DFT results

| compound | space group | case | method | calculated bandgap [eV] | measured |
|---|---|---|---|---|---|
| HfTiO4 | C2/m | C2/m order with 75% unlike pairs | DFT (PBEsol) | 2.63 | HfTiO4 (orthorhombic, Pbcn): optical gap = 3.42 eV (film, as deposited, indirect allowed transition, XPS Hf:Ti 0.48:0.52, optical absorption) |